Calculated properties

CaZrBi2 [#166] by DFT (LDA) -> average DOS within approximately ±0.2 eV of the Fermi level 0.285 states/eV per atom, avg. Fermi velocity v_F 5.322 10⁵ m/s
half-Heusler ZrIrAs [#216] by r2SCAN+D3(BJ) -> average volume per atom 18.9 Å³/atom
Mg2Zr3O8 [#12] by DFT (PBEsol) -> bulk elastic modulus 123 GPa
Cd2Si2PSbAs2 [#5] by DFT (r2SCAN) -> computed direct gap E_g,dir 0.942 eV
Zr4Cu [#139] by MACE-MPA-0 (machine-learned potential) -> lowest ω_opt(Γ) (< 0 if imaginary) 76.73 cm-1
LuSc3In4 [I4/mmm] by DFT (r2SCAN) -> a-axis lattice constant 6.546 Å, lattice constant c 8.541 Å, crystal density 6.979 g/cm³, average nearest-neighbor distance ⟨d_NN⟩ 3.149 Å
K2HgSiSe4 [I-42m], +2.4% uniaxial strain along [001], other dimensions held by vdW-DF2 -> strain energy 3.122 meV/atom, stress along the uniaxial loading direction (positive for tension) 1.386 GPa
Pt7Ni [#225], -1% equibiaxial strain in (001) by DFT (LDA) (remark: doubtful) -> magnetic moment per atom 0.18 μ_B/atom
Ga7P2As4Sb [#160] by hybrid DFT (HSE06) -> formation energy from the elements -0.42 eV per atom
ZrPt [Pmma] by hybrid DFT (HSE06) -> formation energy from the elements -1.11 eV per atom; vs measured: ZrPt (Cmcm): formation enthalpy = -190 kJ/mol
CaCu2Zn2 [#139] by DFT (r2SCAN) -> lowest ω_opt(Γ) (< 0 if imaginary) 97.06 cm-1
V4Rh4ZnIn3 [I4mm] by DFT (PBEsol) -> average volume per atom 15.7 Å³/atom
TiNb2Al9 [#69] by hybrid DFT (HSE06) (remark: without LO-TO splitting) -> maximum zone-center phonon frequency (no LO-TO splitting) 386 cm-1
Zn3SeTe2 [#186] by DFT (PBEsol) -> formation energy from the elements -0.46 eV per atom
Pt4SeS3 [#121] by r2SCAN+rVV10 (remark: doubtful) -> reciprocal of the direction-averaged inverse hole effective mass 0.472 m0
Li2SrBr4 [#12] by DFT (PBEsol) -> formation energy from the elements -1.90 eV per atom
HgMg3TeSe3 [#160] by DFT (PBEsol) -> longitudinal acoustic velocity (polycrystalline average) 3.673 km s⁻¹, polycrystalline transverse sound velocity 1.719 km s⁻¹, Debye temperature from elastic constants 188.9 K
RhPdCu6 [P4/mmm], on the lattice of RhNiCu6 by HISS -> computed VBM–CBM gap 0.00 eV
Zn4Pt2InAl [P-6m2] by DFT (PBEsol) -> lowest ω_opt(Γ) (< 0 if imaginary) 18.33 cm-1
ScAg2Ga [#123] by PET-OMAD-S (machine-learned potential) -> polycrystalline shear modulus in the Voigt-Reuss-Hill approximation 14.12 GPa, Young's modulus (Voigt–Reuss–Hill average) 40.11 GPa, elastic stiffness c11 88.78 GPa, elastic stiffness c12 83.67 GPa, elastic stiffness c13 69.27 GPa, elastic stiffness c33 142.6 GPa
Rb2Ag2TiSe4 [#21] by PET-MAD-S 1.6+D3(BJ) (machine-learned potential) -> polycrystalline shear modulus in the Voigt-Reuss-Hill approximation 14.07 GPa, Young's modulus (Voigt–Reuss–Hill average) 36.05 GPa, Poisson's ratio (Hill) 0.281, longitudinal acoustic velocity (polycrystalline average) 3.060 km s⁻¹, polycrystalline transverse sound velocity 1.689 km s⁻¹, Debye temperature from elastic constants 184.4 K
La3ScS6 [#156] by vdW-DF3-opt2 -> computed VBM–CBM gap 1.82 eV
BaSiP2O8 [C2/m], -1% uniaxial strain along [010] by PET-OMAD-S+D3(BJ) (machine-learned potential) -> strain energy 0.960 meV/atom, stress along the uniaxial loading direction (positive for tension) -2.503 GPa
W3Mo5 [Im-3m], on the lattice of Nb3Mo5 by DFT (r2SCAN) -> computed VBM–CBM gap 0.00 eV